Crystal & Space group & System & Method & Remark & Result \\
\hline
vacant O site near the interface of the Hf0.5Zr0.5O2/SiO2 stack on the (001) face of Si & - & in SiO2 (amorphous), 2.2 Å away from its boundary with the upper (001) side of the Si slab, interface no. 1, site with 2-fold silicon coordination & HSE & one site in one model; one charge is only metastable; not converged with the cell's size; this method missed its lab check; includes rebonding & ε_vert(+2→+1) − E_V(Si) 1.34 eV; ionic relaxation energy in charge state +1 after a vertical transition from charge state +2 2.30 eV; mass-weighted structural difference between the equilibrium geometries in charge states +2 and +1 18.8 amu^½ Å \\
gaseous SiMeCl3⁻ & - & doublet, anion of: trichloro(methyl)silane & ωB97X-D3(BJ) & - & max. bond angle Cl-Si-Cl 157 ° \\
CH2NH2* dissociation into CH2* and NH2* on Ir(111) & - & - & optB88-vdW//rev-vdW-DF2 & the same calculation in rev-vdW-DF2 missed its lab check & activation barrier relative to the adsorbed reactant 1.86 eV \\
gas-phase dissociative electron attachment e⁻ + Sn(OtBu) → Sn⁻ + OtBu & - & - & B2GP-PLYP-D3(BJ)//ωB97X-D3(BJ) & not checked against measurements & reaction threshold energy from thermochemistry at 0 K 2.23 eV \\
dehydrated amorphous SiO2 with 1.4 free OH groups per nm² and strained, exposed Si atoms & - & tricarbonyl(trimethylenemethane)ruthenium adsorbed on a full inhibitor layer of aniline (bound by aniline → C6H6N* + H*; 1.4 per nm²), less one molecule per cell,, 1.45 nm² surface unit cell, gas-phase pressure of 10 Pa & transition-state theory on rev-vdW-DF2//r2SCAN+rVV10 & not checked against measurements; one patch of a glass that a learned potential made; the slab has a lower form; with estimated vibrations & log10 θ_mol,eq (fractional, non-reactive) at 250 °C -9.0 \\
gas-phase formation of WO(HCOO)F3 and HF from WOF4 and HCOOH by protonolysis & - & - & collision-limit rate theory on PW6B95-D3(BJ)//ωB97X-D3(BJ) & the same calculation in ωB97M-V missed its lab check on rates; no saddle was found, and the real rate may be far lower & log10 k_∞ at 100 °C (upper limit, k_∞ in cm³ molecule⁻¹ s⁻¹) -12.9; log10 k_∞ at 200 °C (upper limit, k_∞ in cm³ molecule⁻¹ s⁻¹) -12.3; log10 k_∞ at 300 °C (upper limit, k_∞ in cm³ molecule⁻¹ s⁻¹) -11.9; log10 k_∞ at 400 °C (upper limit, k_∞ in cm³ molecule⁻¹ s⁻¹) -11.6 \\
amorphous In-Ga-Zn oxide (In:Ga:Zn = 1:1:2) & - & O atom (bonded to 1 In and 2 Zn at 1.91 to 2.14 Å), defect-free, quenched sample 4 & r2SCAN with semicore states & such values missed their lab check; a learned potential made the glass & ¹⁷O C_Q 2.81 MHz \\
gas-phase reaction Cu(acac)(NCMe) → Cu(acac) + MeCN & - & NCMe: acetonitrile, acac: acetylacetonato & ωB97M(2)//PBE0-D3(BJ) & this method missed its lab check & bond dissociation energy at 298 K (as an enthalpy) 124.9 kJ/mol \\
InP(110) (initially clean) + 0.7 HF(ads) per nm² & - & lateral cell area of 1.47 nm² & r2SCAN+rVV10 & - & mean QTAIM (Bader) atomic charge in the starting surface, surface P subsequently bonded to 1 added H -0.82 e; mean net atomic charge (Bader) after modification, surface P with 1 added H neighbors -0.15 e; average backbond length to In before the modification for surface P bound to 1 of the added H (intact backbonds only) 2.528 angstrom; mean bond distance from surface P carrying 1 added H to its back-bonded In neighbours, intact bonds, after modification 2.581 angstrom \\
one Ru atom on suspended single-layer h-BN with a 21.8° tilt GB made of 5-7 rings, B-B bonded & - & - & HSE06+rVV10 on r2SCAN+rVV10 geometries & not checked against measurements; assumes that the spin changes freely & permeation barrier through the sheet from the upper side, relative to the adsorption site where the atom lands 2.74 eV; penetration barrier from below, relative to the landing site 2.53 eV \\
freestanding ZrO2 membrane with (011) faces and 3 cation layers, derived from the centrosymmetric Pbcn polymorph & - & hkl relative to a 5.0 Å × 5.6 Å × 5.2 Å cell, unpassivated & r2SCAN+rVV10 & this method missed its lab check; the Pbcn crystal isn't quite a minimum; the film left that phase as it relaxed, and what it became depends on the search & Δd_1,2/d_bulk (cation layers counted from the surface, average of both surfaces) -15.6 % \\
S at the coincidence interface of Ir(111) with bcc Ta(110) & - & lowest-energy site, 1 solute per 0.77 nm², 6:5 coincidence of surface cells, 19.5° rotation, Ta strained 0.8% and -1.3% & r²SCAN & an idealized interface, with no sites tried inside the Ta & d_min(S-Ta) at the S solute 2.22 angstrom; d_min(S-Ir) at the S solute 3.01 angstrom; Bader charge of the S solute -1.45 e; sulfur solute atomic volume from Voronoi analysis 13.3 Å3 \\
Al(CH3)2Cl* dissociation into Al(CH3)Cl* and CH3* on Co(0001) & - & - & rev-vdW-DF2 & this method missed its lab check; it probably has a faster way to split; only an estimate, as no saddle converged; a reactant or product has no intact minimum & transition-state energy referenced to the vapour-phase reactant -0.17 eV \\
reaction HfCl* + H* → Hf* + HCl* on Si-terminated HfSi(210) (axes b < c < a) & - & - & rev-vdW-DF2 & this method missed its lab check; freeing the products takes more than this barrier; no saddle, and the path may rise further; a reactant or product has no intact minimum & energy of the highest point on the proposed path relative to the reactants adsorbed separately 2.59 eV \\
nickel monosilicide & Pnma & freestanding 0.84 nm thick membrane with (001) surface orientation, made, 12-atomic-layer slab, Si-terminated on both sides, unrelaxed spacing of 0.59 Å to the subsurface Ni layer, ordered Cl adlayer of 5.9 atoms/nm² on the top surface & r²SCAN & - & separation of atomic planes 1 and 2 from the top after relaxation 0.649 angstrom; separation of atomic planes 2 and 3 from the top after relaxation 0.583 angstrom; separation of atomic planes 3 and 4 from the top after relaxation 0.470 angstrom \\
titanium monoaluminide & P4/mmm & γ-line for a rigid shift of 1/2[1-10] on the (111) plane, ε_⊥ = −3% (tension positive), energies as enthalpies at the resulting constant normal stress & RPBE on r2SCAN geometries & not checked against measurements & unstable SFE with both in-plane and out-of-plane relaxation 523 mJ/m² \\